Computed values

Within DFT-r2SCAN, LaCuGa5 (space group #123) is found to have an absorption of a small sphere in water (400 to 700 nm) of 13 μm²/μm³ and an absorption of a small sphere in water (700 to 1350 nm) of 3.3 μm²/μm³.